DFT-PBEsol run on Zr8Al2C3N3 (P-3m1), O_C defect (site 1 of 2), 1-in-9 replacement finished: density of electronic states g(E) within roughly 0.4 eV on either side of the Fermi level = 0.324 states/eV per atom
DFT-PBEsol run on Mo12CoIr3 (Fm-3) finished: volume per atom = 14.8 Å^3/atom
r²SCAN+SOC run on La2Pd3AuSb4 (C222), Si_Sb defect (site 2 of 3), 1-in-12 replacement finished: density of electronic states g(E) within roughly 0.4 eV on either side of the Fermi level = 0.357 states/eV per atom
DFT-r2SCAN run on Fe4Pt5 (I4/mmm), (110)-oriented surface, t_film = 17.0 Å finished: net spin moment = 1.68 μ_B/atom
DFT-HSE06 run on HfPd6Al (P4/mmm), Zn_Pd defect (next to 4 Hf and 8 Pd), 1-in-24 replacement (remark: doubtful) finished: ΔE_sub = 0.03 eV
vdW-DF-C09 run on Pd6Pt2In (Immm) (remark: doubtful: it includes the strain energy of another functional's geometry) finished: ΔHf = -0.22 eV/atom
vdW-DF3-opt2 run on WRh3 (Pm-3m) (remark: doubtful: it includes the strain energy of another functional's geometry) finished: ΔHf = -0.24 eV/atom
DFT-r2SCAN run on TaW6 (I4/mmm), (100)-oriented surface, t_film = 6.3 Å finished: density of electronic states g(E) within roughly 0.2 eV on either side of the Fermi level = 0.825 states/eV per atom
DFT-r2SCAN run on LaPtAs (P63/mmc), Va_Pt⁰ defect, 24-atom simulation cell, with respect to the elemental phases finished: formation enthalpy = 1.22 eV
DFT-PBEsol run on CsLiHgSe2 (C2/m), Va_Se⁰ defect, 30-atom simulation cell, with respect to the elemental phases finished: formation enthalpy = 1.37 eV
DFT-r2SCAN run on MoPd2 (I4/mmm), Cu_Pd defect, 1-in-18 replacement finished: density of electronic states g(E) within roughly 0.4 eV on either side of the Fermi level = 0.705 states/eV per atom
DFT-r2SCAN run on WMoIrRh (Pmmm), Va_W⁰ defect, periodic cell with 32 atoms finished: density of electronic states g(E) within roughly 0.4 eV on either side of the Fermi level = 0.651 states/eV per atom
DFT-r2SCAN run on Cr2Co5Ir (I4/mmm) (remark: doubtful: the cells may be in different spin or electronic states, so their differences needn't come from the stated change) finished: degree of spin polarisation around EF = -4.36 %, Voigt–Reuss–Hill shear modulus = 78.48 GPa, VRH Young's modulus = 203.5 GPa, maximum site-projected spin moment = 1.899 μ_B
DFT (LDA) run on Al2Se5 (C2/m), 2D form, 4 ML finished: calculated smallest valence-to-conduction band gap at the same k-point = 1.428 eV
DFT-PBEsol run on TaPd9Ga2 (P4/mmm), neutral Pd vacancy (site 4 of 4), 48-atom cell, from the pure elements finished: formation enthalpy = 1.92 eV
DFT (LDA) run on Mn2Fe3Al4 (P-3m1) (remark: doubtful: it includes the strain energy of another functional's geometry) finished: ΔHf = -0.25 eV/atom
r²SCAN+SOC run on Sr2PtAl (R3m), (11-20) surface, 10.8 Å film finished: workfunction = 2.86 eV
DFT-r2SCAN run on CdZn5S5Te (P3m1), Va_Zn⁰ defect (site 1 of 5), periodic cell with 36 atoms finished: calculated maximum gap around the Fermi energy = 1.559 eV, calculated HOMO-LUMO gap = 0.000 eV
DFT-r2SCAN run on MnCo2Ga8 (Cmmm), (110)-oriented surface, t_film = 6.4 Å finished: calculated electronic band gap = 0.00 eV
MACE-MPA-0 (machine-learned potential) run on Li2MgTiO4 (I-4m2) finished: volume per atom = 9.3 Å^3/atom
SevenNet-l3i5 (machine-learned potential) run on CaPt2O4 (P42/mmc), Pb_Pt defect, 1-in-8 replacement finished: ΔE_sub = 0.00 eV
DFT-r2SCAN run on NiSbS (P213), (001) surface, 11.7 Å film finished: γ_surf = 0.51 J m-2
TASK run on IrSbTe (P213), (001) surface, 9.6 Å film finished: ionization energy = 4.71 eV
WC run on Al2MoO6 (P42/mnm), (001)-oriented surface, t_film = 8.6 Å finished: ionization energy = 5.19 eV
DFT-r2SCAN run on magnesium boronitride (P4/mmm), Hg_B defect, 1-in-8 replacement (remark: doubtful) finished: ΔE_sub = 5.02 eV
DFT-PBEsol run on Ti3Pd4In2 (P-3m1) (remark: without LO-TO splitting) finished: highest-frequency Γ mode without LO–TO splitting = 231 cm-1
DFT-r2SCAN run on Ta2W (C2/m), Mo_W defect, 1-in-12 replacement finished: cell length a = 10.35 angstrom, length of lattice vector b = 3.235 angstrom, c = 6.542 angstrom, average distance from the dopant site to its 8 nearest neighbors = 2.779 angstrom, lattice volume change on a per-atom basis = -0.063 %
PET-MAD-S 1.6 (machine-learned potential) run on La2AsTe (R3m), I_Te defect, 1-in-13 replacement finished: ΔE_sub = 0.62 eV
DFT-HSE06 run on sinoite (disilicon dinitride oxide) finished: calculated maximum gap around the Fermi energy = 6.574 eV, calculated HOMO-LUMO gap = 6.574 eV
DFT-PBEsol run on La2Rh3ZnP4 (P-4m2), Mg_Zn defect, 1-in-4 replacement finished: density of electronic states g(E) within roughly 0.4 eV on either side of the Fermi level = 0.372 states/eV per atom
DFT-r2SCAN run on beta-trisilicon tetranitride (P63/m), Li_Si defect, 1-in-18 replacement finished: cell length a = 7.625 angstrom, c = 2.920 angstrom, average distance from the dopant site to its 4 nearest neighbors = 1.889 angstrom, lattice volume change on a per-atom basis = 1.601 %
DFT-r2SCAN run on alpha-elemental boron (R-3m), Pt_B defect (7-fold site), 1-in-48 replacement finished: ΔE_sub = 2.83 eV